1. V_O in amorphous In-W-Zn-O (In:W:Zn = 3:1:2 at. ratio), mean over sites: HSE06 (relaxed in HSE06) (remark: a learned potential made the glass; not checked against measurements; the RPA puts such levels lower in energy; single trapped electrons weren't searched, and may be lower in hybrids; at some sites another trap is over 1 eV lower) thermodynamic +2/0 transition level measured down from the CBM, both charges on a single site 0.48 eV
2. nitrogen substituting for oxygen in amorphous gallium zinc oxide with Ga:Zn = 1:1, at an O site originally bonded to Ga at 1.86 Å, Ga at 1.87 Å, Zn at 1.93 Å: HSE06 (relaxed in HSE06) (remark: a learned potential made the glass; not checked against measurements, and a related check on crystals missed; the RPA puts such levels lower in energy; one site in one model) charge-state transition level (+/-) under the CBM 1.70 eV
3. interstitial oxygen in amorphous indium gallium zinc oxide (In:Ga:Zn = 3:2:1), at a site where it rests at charge 0 as a peroxide ion, with O bonded to In at 2.28 Å, In at 2.43 Å, In at 2.49 Å, and O bonded to In at 2.14 Å, In at 2.20 Å, In at 2.43 Å: DD-PBE0 (remark: a learned potential made the glass; not checked against measurements, and a related check on crystals missed; a single hole may be bound too weakly; one site in one model; a lower form of another sort isn't counted) charge-state transition level (0/-) under the CBM 1.44 eV, charge-state transition level (-/2-) under the CBM 2.00 eV, charge-state transition level (0/-) referenced to the VBM 1.80 eV, charge-state transition level (-/2-) referenced to the VBM 1.24 eV
4. O2 interstitial in amorphous In-Zn oxide with a cation ratio of In:Zn = 1:5, at a site beside a void where it rests at charge 0 as a triplet O2 molecule, with O bonded to Zn at 2.33 Å, Zn at 2.38 Å, Zn at 2.41 Å, and O bonded to Zn at 2.23 Å, Zn at 2.45 Å: HSE06 (relaxed in HSE06) (remark: a learned potential made the glass; not checked against measurements, and a related check on crystals missed; one site in one model) charge-state transition level (-/2-) under the CBM 0.20 eV
5. an O vacancy in amorphous In-Ga-Sn oxide (In:Ga:Sn = 4:1:1), mean over 3 sites with 2 In + 1 Sn around the O site: HSE06 (remark: a learned potential made the glass; not checked against measurements; the RPA puts such levels lower in energy; leaves out sites that trap nothing; some of its traps are shallow in r2SCAN, and may ionise in a larger cell) charge-state transition level (2+/0) under the CBM -0.28 eV, energy of the conduction band minimum relative to the (+2/0) transition level, after any downhill hop at each charge -0.56 eV, thermodynamic +2/0 transition level measured down from the CBM, both charges on a single site -0.25 eV
6. Ga on B's site beside an adatom of H in free-standing monolayer h-BN: r2SCAN+rVV10 + spin-orbit coupling (remark: the conduction band edge is a weakly bound state; such values missed their lab check) charge-state transition level (+/0) under the CBM 4.74 eV, charge-state transition level (0/-) under the CBM 3.15 eV
7. interstitial H in non-crystalline In-Si oxide of metal ratio In:Si = 5:1, 155-atom sample no. 4: r2SCAN (remark: a learned potential made the glass; not checked against measurements; the RPA puts such levels lower in energy; the trap may ionise in a larger cell) +1/-1 transition level depth below the conduction band edge, from the global-minimum site of each charge state -0.81 eV
8. fluorine substituting for oxygen in amorphous indium gallium oxide with In:Ga = 1:1, at an O site originally bonded to Ga at 1.84 Å, Ga at 1.84 Å, In at 2.18 Å: DD-PBE0 (remark: a learned potential made the glass; not checked against measurements; one site in one model; one of its charges may have a lower form; includes a lasting rearrangement of the glass) charge-state transition level (+/-) under the CBM -0.31 eV
9. 3R-molybdenum disulfide, interstitial tungsten atom: DD-RSH-CAM (remark: a lower state may be missing; spin-orbit coupling matters here, and is left out; less sure for a partly filled d or f shell; this method missed its lab check) charge-state transition level (+/0) under the CBM 0.34 eV
10. chlorine substituting for oxygen in amorphous gallium zinc oxide with Ga:Zn = 2:1, at an O site originally bonded to Ga at 1.82 Å, Ga at 1.84 Å, Zn at 1.95 Å: HSE06 (remark: a learned potential made the glass; not checked against measurements; one site in one model; one of its charges may have a lower form; includes a lasting rearrangement of the glass) charge-state transition level (+/-) under the CBM -0.54 eV
11. tetragonal barium titanate, interstitial arsenic atom: HSE06 (remark: the perfect host is probably unstable at 0 K; a lower state may be missing; the host's gap is unsure; this method missed its lab check) charge-state transition level (3+/-) under the CBM 0.33 eV
12. nitrogen substituting for oxygen in amorphous indium gallium oxide with In:Ga = 1:5, mean over 6 sites with 1 In + 2 Ga around the replaced O: HSE06 (remark: a learned potential made the glass; not checked against measurements, and a related check on crystals missed; the RPA puts such levels lower in energy) charge-state transition level (+/-) under the CBM 1.25 eV
13. zinc oxide (ZnO), iridium substituting for zinc: DD-RSH-CAM (remark: spin-orbit coupling matters here, and is left out; less sure for a partly filled d or f shell; the host's gap may be too wide) charge-state transition level (2+/+) under the CBM 1.60 eV, charge-state transition level (+/0) under the CBM 0.82 eV
14. F on O's site in amorphous Ga-Zn oxide (Ga:Zn = 1:2), at an O site originally bonded to Ga at 1.89 Å, Ga at 1.95 Å, Zn at 2.09 Å, Zn at 2.15 Å: r2SCAN (remark: a learned potential made the glass; not checked against measurements; one site in one model; may include the glass's own relaxation) charge-state transition level (+/-) under the CBM -0.41 eV
15. substitutional chlorine impurity (Cl_O) in amorphous Ga2O3, at an O site originally bonded to Ga at 1.81 Å, Ga at 1.89 Å, Ga at 1.90 Å: DD-PBE0 (remark: a learned potential made the glass; not checked against measurements; one site in one model; one of its charges may have a lower form; the ion has left its site, so it's more like an interstitial near a neutral vacancy; includes a lasting rearrangement of the glass) charge-state transition level (+/-) under the CBM 0.70 eV
16. GaAl7N8 (Cm, no. 8), interstitial magnesium atom, an ordered alloy: HSE06 (remark: a lower state may be missing; the carriers may be the host's own; the host's gap may be too narrow; this method missed its lab check) charge-state transition level (2+/0) under the CBM 1.04 eV
17. oxygen vacancy in amorphous mixed Ga–Zn oxide, metal ratio Ga:Zn = 1:5, mean over 7 sites with 1 Ga + 3 Zn around the O site: HSE06 (remark: a learned potential made the glass; not checked against measurements; the RPA puts such levels lower in energy) energy of the conduction band minimum relative to the (+2/0) transition level, after any downhill hop at each charge 0.17 eV
18. interstitial O in non-crystalline In-Zn oxide of metal ratio In:Zn = 5:1, at a site where it rests at charge 0 as a peroxide ion, with O bonded to Zn at 1.98 Å, Zn at 2.05 Å, In at 2.22 Å, and O bonded to Zn at 2.01 Å, In at 2.42 Å, In at 2.44 Å: HSE06 (remark: a learned potential made the glass; not checked against measurements, and a related check on crystals missed; a single hole may be bound too weakly; one site in one model; includes a lasting rearrangement of the glass; a lower form of another sort isn't counted) charge-state transition level (-/2-) under the CBM 1.05 eV, charge-state transition level (-/2-) referenced to the VBM 0.86 eV
19. α-quartz germanium dioxide (P3_121, no. 152), arsenic substituting for oxygen: HSE06 (remark: the host's gap may be too narrow; not checked against measurements) charge-state transition level (0/-) under the CBM 1.09 eV
20. Cl on O's site in amorphous InGaZnO4, at an O site originally bonded to Ga at 1.86 Å, Zn at 1.97 Å, In at 2.21 Å: HSE06 (remark: a learned potential made the glass; not checked against measurements; one site in one model; one of its charges may have a lower form; includes a lasting rearrangement of the glass; in a larger cell the conduction band may take its electrons) charge-state transition level (+/-) under the CBM -0.80 eV
21. interstitial H in non-crystalline In-Si oxide of metal ratio In:Si = 14:1, 152-atom sample no. 1: HSE06 (relaxed in HSE06) (remark: a learned potential made the glass; not checked against measurements; the RPA puts such levels lower in energy) energy below the CB edge at which the formation energies of the most stable +1 site and the most stable -1 site cross (hydride only for charge -1) -1.19 eV, +1/-1 transition level depth below the conduction band edge, from the global-minimum site of each charge state -1.19 eV
22. rhombohedral lithium niobate (R3c, no. 161), molybdenum substituting for lithium: DD-RSH-CAM (remark: less sure for a partly filled d or f shell; a charge may not be stable) charge-state transition level (0/-) under the CBM 0.83 eV
23. O2 interstitial in amorphous Ga-Zn oxide with a cation ratio of Ga:Zn = 5:1, mean over sites beside voids: DD-PBE0 (remark: a learned potential made the glass; not checked against measurements, and a related check on crystals missed) charge-state transition level (0/2-) under the CBM 1.54 eV, charge-state transition level (0/-) under the CBM 1.66 eV, charge-state transition level (-/2-) under the CBM 1.42 eV
24. tetragonal PbTiO3 (P4mm), P on Pb's site: HSE06 (remark: the host's gap is unsure; this method missed its lab check) charge-state transition level (+/0) under the CBM 0.35 eV